DFT results

Crystal & System & Theory & Remark & Result \\
\hline
one adsorbed Rh atom at an A-type step (square microfacet) of Rh(111) with an alternating Rh–Sn step edge & - & transition-state theory on r2SCAN+rVV10 with PBEsol's prefactor & this method missed its lab check on barriers; the slab's magnetism may be an artefact; the added element's arrangement is assumed; the prefactor is assumed, and may be tenfold off; only a scale, as the barrier is under 3 kT & push-out rate per path for descending the step at 400 °C 3.9e+11 s⁻¹ \\
adsorbed Sn monomer on the clean (001) surface of beta-Mo2N & - & transition-state theory on rev-vdW-DF2 & the same calculation in r2SCAN+rVV10 missed its lab check on barriers & hopping rate per path in the easiest direction at 25 °C 5.1e-05 s⁻¹; hopping rate per path in the easiest direction at 100 °C 0.12 s⁻¹; hopping rate per path in the easiest direction at 250 °C 850 s⁻¹; hopping rate per path in the easiest direction at 400 °C 120000 s⁻¹ \\
an O vacancy near the interface of Al-doped HfO2/SiO2 on Si(001) & 0.8 Å into the amorphous SiO2 from interface 2, the first interface of SiO2 with HfO2, total charge +1, reaction: among the atoms of Si-H-Si, a step that breaks Si-H, O-Si and Hf-O and forms Si-Si, O-Hf, O-Hf, O-H, O-Hf and O-Al & HSE06 + transition-state theory with a kT/h prefactor & one path at one site in one model; a more direct path may be much lower; an end point may not be fully relaxed; may include a change elsewhere in the stack; the start differs between HSE06 and r2SCAN; not checked against measurements & lg(kf/s⁻¹), ZPE-corrected, at 125 °C -22.2; lg(kf/s⁻¹), ZPE-corrected, at 400 °C -7.7 \\
S_O near the interface of monolayer MoS2 capped with amorphous HfO2 & site in the amorphous HfO2 film, 5.5 Å off interface 2, CN = 3 (Hf) & TASK & one site in one model; shallow levels aren't counted; a more oxidized form may be more stable; its depth differs with its charge & energetically favoured charge state with the Fermi level at the valence-band maximum of single-layer MoS2 4 e; q_stable (EF = E_CBM of monolayer MoS2) 0.00 e \\